First-principles data

Calculations on a Ni-on-Ge substitution in zinc blende GeSi with DD-RSH-CAM (remark: unreliable, as a larger cell changes the relaxation energy greatly; this method missed its lab check on levels) yield a reorganization energy for electron capture by the q = 0 defect of 0.15 eV.
With DD-r²SCAN, we obtain for a C-on-B substitution in zinc blende BN (μ_tot(q = 0) = 1 μB, μ_tot(q = -1) = 0 μB) (remark: one charge is never the lowest (negative U); such values missed their lab check) a reorganization energy in charge state 0, from the optimized geometry of charge state -1 of 3.38 eV, a HR factor, q = 0, starting at the q = -1 geometry of 32, a 1D effective phonon energy ħΩ, charge 0, 0/-1 CCD of 105 meV, a reorganization energy in charge state -1, from the optimized geometry of charge state 0 of 1.26 eV, a HR factor, q = -1, starting at the q = 0 geometry of 12 and a 1D effective phonon energy ħΩ, charge -1, 0/-1 CCD of 104 meV.
With DD-r²SCAN, we obtain for a Se-on-O substitution in cubic In2O3 (μ_tot(q = +6) = 0 μB, μ_tot(q = +5) = 1 μB) (remark: it has rearranged away from the named sites; one charge is never the lowest (negative U); an unsure charge correction; from an extrapolated curve; such values missed their lab check) a reorganization energy in charge state +5, from the optimized geometry of charge state +6 of 2.25 eV.
With r2SCAN meta-GGA, we obtain for N on O's site next to a vacancy of O in α-Al2O3 (R-3c) (net spin 0 μB at charge +3 and 1 μB at charge +2, in a metastable form at charge +2) (remark: it has rearranged away from the named sites; from an extrapolated curve; such values missed their lab check) a reorganization energy in charge state +3, from the optimized geometry of charge state +2 of 2.08 eV.
Calculations on a Pt-on-Zr substitution in monoclinic ZrO2 (μ_tot(q = -2) = 0 μB, μ_tot(q = -3) = 1 μB) with HSE06 hybrid DFT (remark: one charge is never the lowest (negative U); from an extrapolated curve; such values missed their lab check) yield a reorganization energy in charge state -3, from the optimized geometry of charge state -2 of 1.19 eV and a HR factor, q = -3, starting at the q = -2 geometry of 28.
Calculations on N in an interstitial position neighboring a Ti-on-Hf substitution in baddeleyite-type HfO2 (spin magnetic moments of 1 and 0 μB in charge states -2 and -3, respectively, metastable in charge state -2) with DD-r²SCAN (remark: one charge is never the lowest (negative U); the same atoms are lower as another defect; such values missed their lab check) yield a reorganization energy in charge state -2, from the optimized geometry of charge state -3 of 1.91 eV, a HR factor, q = -2, starting at the q = -3 geometry of 75, a 1D effective phonon energy ħΩ, charge -2, -2/-3 CCD of 23 meV, a reorganization energy in charge state -3, from the optimized geometry of charge state -2 of 1.67 eV, a HR factor, q = -3, starting at the q = -2 geometry of 65 and a 1D effective phonon energy ħΩ, charge -3, -2/-3 CCD of 22 meV.
With r2SCAN meta-GGA, we obtain for Ir on Ga's site in zinc-blende GaAs (F-43m) (net spin 2 μB at charge 0 and 3 μB at charge -1) (remark: the spin is unsure; such values missed their lab check) a reorganization energy in charge state 0, from the optimized geometry of charge state -1 of 0.11 eV, a HR factor, q = 0, starting at the q = -1 geometry of 7.9, a 1D effective phonon energy ħΩ, charge 0, 0/-1 CCD of 13 meV, a reorganization energy in charge state -1, from the optimized geometry of charge state 0 of 0.12 eV, a HR factor, q = -1, starting at the q = 0 geometry of 8.1 and a 1D effective phonon energy ħΩ, charge -1, 0/-1 CCD of 14 meV.
Calculations on a Co-on-Ti substitution in rutile TiO2 (P42/mnm, tetragonal) (μ_tot(q = -1) = 4 μB, μ_tot(q = -2) = 3 μB) with HSE06 hybrid DFT (remark: the spin is unsure; depends on the cell's size; such values missed their lab check) yield a reorganization energy in charge state -1, from the optimized geometry of charge state -2 of 0.81 eV, a HR factor, q = -1, starting at the q = -2 geometry of 19, a 1D effective phonon energy ħΩ, charge -1, -1/-2 CCD of 33 meV, a reorganization energy in charge state -2, from the optimized geometry of charge state -1 of 0.80 eV, a HR factor, q = -2, starting at the q = -1 geometry of 19 and a 1D effective phonon energy ħΩ, charge -2, -1/-2 CCD of 33 meV.
With HSE06 hybrid DFT, we obtain for a Ru-on-Al substitution in cubic Ga7AlAs8 (F-43m, cubic) (alloy with an ordered atomic arrangement) (remark: unreliable, as a larger cell changes the relaxation energy greatly) a reorganization energy for electron capture by the q = +1 defect of 0.16 eV and an average phonon energy for electron capture in charge state +1 of 23 meV.
With DD-RSH-CAM, we obtain for interstitial Ar in cubic BAs (F-43m) (remark: the carriers may be the host's own; a lower state may be missing; not converged with the cell's size; unreliable, as a larger cell changes the relaxation energy greatly; this method missed its lab check on levels) a reorganization energy for electron capture by the q = +1 defect of 0.23 eV and an average phonon energy for electron capture in charge state +1 of 45 meV.
Calculations on a C vacancy neighboring a vanadium-on-Si substitution in 4H-SiC (hexagonal-site C plus hexagonal-site Si, spin moment 1 μB at q = 0, 0 μB at q = -1) with HISS (remark: the spin is unsure; such values missed their lab check) yield a reorganization energy in charge state 0, from the optimized geometry of charge state -1 of 0.57 eV, a HR factor, q = 0, starting at the q = -1 geometry of 13, a 1D effective phonon energy ħΩ, charge 0, 0/-1 CCD of 38 meV, a reorganization energy in charge state -1, from the optimized geometry of charge state 0 of 0.60 eV, a HR factor, q = -1, starting at the q = 0 geometry of 13 and a 1D effective phonon energy ħΩ, charge -1, 0/-1 CCD of 41 meV.
With HISS, we obtain for a P-on-Si substitution neighboring a C-on-O substitution in alpha-quartz SiO2 (P3221, trigonal) (μ_tot(q = +1) = 2 μB, μ_tot(q = 0) = 1 μB) (remark: such values missed their lab check) a reorganization energy in charge state +1, from the optimized geometry of charge state 0 of 1.38 eV, a HR factor, q = +1, starting at the q = 0 geometry of 23, a 1D effective phonon energy ħΩ, charge +1, +1/0 CCD of 52 meV, a reorganization energy in charge state 0, from the optimized geometry of charge state +1 of 1.42 eV, a HR factor, q = 0, starting at the q = +1 geometry of 23 and a 1D effective phonon energy ħΩ, charge 0, +1/0 CCD of 53 meV.
Calculations on a C-on-N substitution in sinoite (Si2N2O) (μ_tot(q = +1) = 0 μB, μ_tot(q = 0) = 1 μB) with HSE06 hybrid DFT (remark: a lower electronic state was found; such values missed their lab check) yield a reorganization energy in charge state +1, from the optimized geometry of charge state 0 of 0.67 eV, a HR factor, q = +1, starting at the q = 0 geometry of 11, a 1D effective phonon energy ħΩ, charge +1, +1/0 CCD of 50 meV, a reorganization energy in charge state 0, from the optimized geometry of charge state +1 of 0.79 eV, a HR factor, q = 0, starting at the q = +1 geometry of 12 and a 1D effective phonon energy ħΩ, charge 0, +1/0 CCD of 55 meV.
Calculations on Mg on Zn's site next to N on O's site in InGaZnO4 (P2/m) (with its cations ordered, on the O site with 2 Ga + 2 Zn neighbours at a mean 2.03 Å, net spin 1 μB at charge 0 and 0 μB at charge -1) with HISS (remark: the pair isn't bound at some charges; such values missed their lab check) yield a reorganization energy in charge state 0, from the optimized geometry of charge state -1 of 1.33 eV, a HR factor, q = 0, starting at the q = -1 geometry of 39, a 1D effective phonon energy ħΩ, charge 0, 0/-1 CCD of 31 meV, a reorganization energy in charge state -1, from the optimized geometry of charge state 0 of 1.34 eV, a HR factor, q = -1, starting at the q = 0 geometry of 38 and a 1D effective phonon energy ħΩ, charge -1, 0/-1 CCD of 32 meV.
With r2SCAN meta-GGA, we obtain for B on Be's site in wurtzite BeO (P63mc) (net spin 0 μB at charge -3 and 1 μB at charge -4, in a metastable form at charge -3) (remark: the same atoms are lower as another defect; an unsure charge correction; such values missed their lab check) a reorganization energy in charge state -3, from the optimized geometry of charge state -4 of 1.54 eV, a HR factor, q = -3, starting at the q = -4 geometry of 22, a 1D effective phonon energy ħΩ, charge -3, -3/-4 CCD of 60 meV, a reorganization energy in charge state -4, from the optimized geometry of charge state -3 of 1.79 eV, a HR factor, q = -4, starting at the q = -3 geometry of 25 and a 1D effective phonon energy ħΩ, charge -4, -3/-4 CCD of 65 meV.
Calculations on Cd on C's site in C (Fd-3m) (net spin 3 μB at charge +1 and 2 μB at charge 0) with HISS (remark: such values missed their lab check) yield a reorganization energy in charge state +1, from the optimized geometry of charge state 0 of 0.14 eV, a HR factor, q = +1, starting at the q = 0 geometry of 2.5, a 1D effective phonon energy ħΩ, charge +1, +1/0 CCD of 57 meV, a reorganization energy in charge state 0, from the optimized geometry of charge state +1 of 0.14 eV, a HR factor, q = 0, starting at the q = +1 geometry of 2.4 and a 1D effective phonon energy ħΩ, charge 0, +1/0 CCD of 58 meV.
With HSE06 hybrid DFT, we obtain for As on N's site next to B on Ga's site in wurtzite GaN (P63mc) (net spin 1 μB at charge +1 and 0 μB at charge 0) (remark: such values missed their lab check) a reorganization energy in charge state +1, from the optimized geometry of charge state 0 of 0.54 eV, a HR factor, q = +1, starting at the q = 0 geometry of 10, a 1D effective phonon energy ħΩ, charge +1, +1/0 CCD of 46 meV, a reorganization energy in charge state 0, from the optimized geometry of charge state +1 of 0.71 eV, a HR factor, q = 0, starting at the q = +1 geometry of 11 and a 1D effective phonon energy ħΩ, charge 0, +1/0 CCD of 59 meV.
With DD-r²SCAN, we obtain for a N vacancy neighboring a Hf-on-Si substitution in β-Si3N4 (P63/m, hexagonal) (N site with 3 Si ligands, mean bond length 1.73 Å, net spin moment 1 μB when the charge is +2 and 0 μB when it is +1) (remark: one charge is never the lowest (negative U); such values missed their lab check) a reorganization energy in charge state +1, from the optimized geometry of charge state +2 of 1.72 eV.
Calculations on a Mo-on-Ga substitution in beta-Ga2O3 (C2/m, monoclinic) (Ga site with 6 O ligands, mean bond length 2.00 Å, net spin moment 2 μB when the charge is +1 and 3 μB when it is 0) with DD-r²SCAN (remark: such values missed their lab check) yield a reorganization energy in charge state +1, from the optimized geometry of charge state 0 of 1.04 eV, a HR factor, q = +1, starting at the q = 0 geometry of 17, a 1D effective phonon energy ħΩ, charge +1, +1/0 CCD of 56 meV, a reorganization energy in charge state 0, from the optimized geometry of charge state +1 of 1.07 eV, a HR factor, q = 0, starting at the q = +1 geometry of 18 and a 1D effective phonon energy ħΩ, charge 0, +1/0 CCD of 53 meV.
Calculations on a Zr vacancy in zircon-type ZrSiO4 (μ_tot(q = -3) = 1 μB, μ_tot(q = -4) = 0 μB) with DD-r²SCAN (remark: one charge is never the lowest (negative U); such values missed their lab check) yield a reorganization energy in charge state -3, from the optimized geometry of charge state -4 of 1.33 eV, a HR factor, q = -3, starting at the q = -4 geometry of 26, a 1D effective phonon energy ħΩ, charge -3, -3/-4 CCD of 45 meV, a reorganization energy in charge state -4, from the optimized geometry of charge state -3 of 1.65 eV, a HR factor, q = -4, starting at the q = -3 geometry of 28 and a 1D effective phonon energy ħΩ, charge -4, -3/-4 CCD of 54 meV.
With HISS, we obtain for Sn on Y's site in cubic Y2O3 (Ia-3) (on the Y site with 6 O neighbours at a mean 2.28 Å, net spin 1 μB at charge -2 and 0 μB at charge -3) (remark: one charge is never the lowest (negative U); such values missed their lab check) a reorganization energy in charge state -2, from the optimized geometry of charge state -3 of 0.93 eV, a HR factor, q = -2, starting at the q = -3 geometry of 23, a 1D effective phonon energy ħΩ, charge -2, -2/-3 CCD of 34 meV, a reorganization energy in charge state -3, from the optimized geometry of charge state -2 of 0.92 eV, a HR factor, q = -3, starting at the q = -2 geometry of 23 and a 1D effective phonon energy ħΩ, charge -3, -2/-3 CCD of 33 meV.
With r2SCAN meta-GGA, we obtain for a Sn-on-Zn substitution in zincite (ZnO) (μ_tot(q = +2) = 0 μB, μ_tot(q = +1) = 1 μB) (remark: one charge would lose its carrier to a band; depends on the cell's size; such values missed their lab check) a reorganization energy in charge state +2, from the optimized geometry of charge state +1 of 0.33 eV, a HR factor, q = +2, starting at the q = +1 geometry of 6.1, a 1D effective phonon energy ħΩ, charge +2, +2/+1 CCD of 40 meV, a 1D effective phonon energy ħΩ, charge +1, +2/+1 CCD of 26 meV and a PL FWHM (0 K, hole capture, initial charge +1) of 0.35 eV.
Calculations on substitutional Zn neighboring substitutional N in diamond cubic Si (μ_tot(q = 0) = 1 μB, μ_tot(q = -1) = 0 μB) with DD-r²SCAN (remark: from an extrapolated curve; such values missed their lab check) yield a reorganization energy in charge state 0, from the optimized geometry of charge state -1 of 0.10 eV and a HR factor, q = 0, starting at the q = -1 geometry of 9.5.
Calculations on an Au-on-Mg substitution in B1 MgO (μ_tot(q = +3) = 0 μB, μ_tot(q = +2) = 1 μB) with r2SCAN meta-GGA (remark: such values missed their lab check) yield a reorganization energy in charge state +3, from the optimized geometry of charge state +2 of 1.16 eV, a HR factor, q = +3, starting at the q = +2 geometry of 16, a 1D effective phonon energy ħΩ, charge +3, +3/+2 CCD of 64 meV, a reorganization energy in charge state +2, from the optimized geometry of charge state +3 of 1.42 eV, a HR factor, q = +2, starting at the q = +3 geometry of 21 and a 1D effective phonon energy ħΩ, charge +2, +3/+2 CCD of 61 meV.